Formula  System  Theory  Shortest N–S separation, defect charge 0 [angstrom]
hawleyite (CdS)  nitrogen interstitial  r2SCAN meta-GGA  1.66